r2SCAN + transition-state theory with a kT/h prefactor predicts that a Si dangling bond back-bonded to three Si atoms near the Al2O3/Si(001) interface (0.5 Å into the Si from interface 2, the lower (001) face of Si against Al2O3, total charge 0, reaction: among the atoms of Si-Cl + H2O, a step that breaks Si-Cl, Al-O and O-H and forms Si-O, Al-Cl and O-H) (remark: one path at one site in one model; a more direct path may be much lower; not checked against measurements) has a decadic logarithm of the forward rate constant in 1/s, corrected for zero-point energy, at 125 °C of 6.8 and a decadic logarithm of the forward rate constant in 1/s, corrected for zero-point energy, at 400 °C of 9.5.